formula  theory  remark  result
HCl* dissociation to Cl* and H* on γ-TiAl(110) with Al termination  RPBE//rev-vdW-DF2  -  activation barrier from the adsorbed reactant 0.17 eV; energy of the transition state relative to the gas-phase reactant 0.14 eV
scission of surface-bound RhO(CH<sub>2</sub>CHCH<sub>2</sub>) into surface-bound RhO and CH<sub>2</sub>CHCH<sub>2</sub> on Rh(211)  RPBE//rev-vdW-DF2  -  activation barrier from the adsorbed reactant 0.10 eV
H transfer from adsorbed cyclo[CH(SiH)CHCHCHCH] to the Si-terminated PtSi(011) surface (indexed with b < a < c) to form adsorbed cyclo[CH(Si)CHCHCHCH]  optB88-vdW//rev-vdW-DF2  the same calculation in rev-vdW-DF2 missed its lab check  activation barrier from the adsorbed reactant 0.63 eV
HCl* → Cl* + H* on Si-terminated NbSi<sub>2</sub>(10-12)  optB88-vdW//rev-vdW-DF2  the same calculation in rev-vdW-DF2 missed its lab check; the saddle has no imaginary mode on a rigid slab; the saddle is mainly another motion than the bond's breaking  activation barrier from the adsorbed reactant 0.08 eV; energy of the transition state relative to the gas-phase reactant -0.19 eV